Simulation summary

LAK on r2SCAN geometries run on amorphous InGaZnO4, O atom (bonded to 1 In, 1 Ga and 1 Zn; 3.53 Å from the defect) at an O vacancy (charge 0; the missing O was bonded to 1 Ga and 2 Zn; nearest metals Zn at 1.8 Å, Zn at 2.4 Å, Ga at 3.5 Å, Zn at 3.6 Å and Zn at 3.6 Å) (remark: such values missed their lab check; a learned potential made the glass; it may ionize in a larger cell; includes a lasting rearrangement of the glass) finished: ¹⁷O quadrupolar coupling constant C_Q = 4.61 MHz